Calculations on a (112̄0)-oriented surface of CsCrVCl₆ (cesium chromium vanadium chloride) (P312) (12.4 Å thick film) with r2SCAN yield a largest local spin magnetic moment μ_spin of 3.231 μB.
With PBEsol, we obtain for SrInAlS₄ (strontium indium aluminum sulfide) (P4/nbm) an E_f of -1.29 eV atom⁻¹.